Task: estimate the TASK result for B3 beryllium telluride.
Answer: computed Eg^dir − Eg (TASK) 1.62 eV

Task: estimate the r2SCAN result for the (01-15) surface of Ba3CaSi8 in R32.
Answer: specific surface energy 0.77 J m-2

Q: What does ensemble Monte Carlo (on r²SCAN's valleys corrected by HSE06) give for CaMg2As2 in P-3m1?
A: The MC-simulated electron mobility μn along the applied field at T = 600 K is 54 cm² V⁻¹ s⁻¹, the ensemble-averaged electron energy at a field of 100 kV/cm and a lattice temperature of 600 K is 0.117 eV, the transient electron drift velocity averaged over the initial 50 nm at 100 kV/cm and 600 K is 0.48 10⁷ cm/s and the electron vd at 100 kV/cm, 600 K is 0.49 10⁷ cm/s.

Task: estimate the r2SCAN result for Y2CuS in Cmcm.
Answer: G 39 GPa and modulus of elasticity 102 GPa

Q: What does r2SCAN give for the (1 1 0) surface of Ba3Sn5 in Cmcm?
A: The WF is 2.93 eV.

Q: What does r²SCAN+rVV10 give for the (1 0 1) surface of Sb2TeS2 in C2/m?
A: The specific surface energy is 0.23 J m-2.

Task: estimate the r2SCAN result for CdBeS2 in Pna21.
Answer: lattice contribution to the thermal conductivity at 300 K, maximized over direction (Boltzmann equation, r2SCAN functional) 8.37 W/(m·K) and relative increase in r²SCAN κ_lat at T = 300 K on removing phonon-isotope scattering 2.73 %

Q: What does Boltzmann equation in r²SCAN+U, with Na's mass set to 133 give for Na2Cu5Si4O14 in P-1 (temperature: 300, mass of: Na, mass: 133.0) (remark: without scattering by spins)?
A: The lattice thermal conductivity along the b axis at 300 K (BTE, r2SCAN+U) with the atomic mass of one element modified is 2.48 W/(m·K) and the κph ∥ c (300 K, phonon BTE, r2SCAN+U, mass of one atomic species changed) is 3.13 W/(m·K).